Simulation summary

Crystal & Space group & Case & Functional & Remark & Result \\
\hline
alpha-AgGaO2 & - & - & PBEsol & - & polycrystalline shear modulus in the Voigt-Reuss-Hill approximation 49.61 GPa; Hill Young's modulus E_H 134.6 GPa; stiffness matrix element C11 244.2 GPa; stiffness matrix element C12 89.98 GPa; stiffness matrix element C13 83.98 GPa \\
trigonal PdCaPO6 & #149 & using the BaPdPO6 cell parameters & SevenNet-0 (machine-learned potential) & - & polycrystalline shear modulus in the Voigt-Reuss-Hill approximation 19.78 GPa; Hill Young's modulus E_H 52.64 GPa; stiffness matrix element C11 149.4 GPa; stiffness matrix element C12 74.52 GPa; stiffness matrix element C13 -0.78 GPa; stiffness matrix element C33 77.99 GPa \\
stannite-type SnHgCu2Te4 & - & ε_biax = +3% in the (100) plane & PBE0 & doubtful: the run may have ended in a false, metastable or unconverged electronic or spin state & theoretical band gap 0.2 eV \\
triclinic Al2Tl2Li4Se3S5 & #1 & - & r2SCAN & - & theoretical band gap 2.2 eV \\
orthorhombic CrZrSi4C6 & #25 & ε = -3% along [001], all other strain components zero & PBEsol+DMFT & - & maximum long-time d-shell magnetic moment in the paramagnetic phase 0.735 Bohr magnetons; largest instantaneous d-shell magnetic moment 2.012 Bohr magnetons; quasiparticle mass renormalisation 1.664 \\
trigonal Al2SeS & #164 & - & rSCAN & - & theoretical E_g^dir 2.710 eV \\
orthorhombic GaHgF5 & #71 & - & HLE17 & - & theoretical band gap 3.7 eV \\
triclinic C14H4S12 & #2 & [010] axis strained uniaxially by +3% & r2SCAN+D4 & doubtful: the cells may differ in a second way, such as a distortion that only some of them made, so their differences needn't come from the stated change & theoretical E_g^dir 1.344 eV \\